Computed values

diamond cubic silicon, substitutional Bi atom next to a substitutional Au atom, charge +1, spin 3/2, about C3v symmetry, nucleus: Bi with 3 Si at 2.62 Å and 1 Au at 2.75 Å, part of the defect, 2.75 Å from the atom with the most spin by HSE06 (remark: the ground state is unsure; the isotropic part lacks core polarization) => principal hyperfine constant A of ²⁰⁹Bi with the least absolute value 561 MHz, intermediate-magnitude principal value of the ²⁰⁹Bi hyperfine tensor 561 MHz, largest-magnitude principal value of the ²⁰⁹Bi hyperfine tensor 821 MHz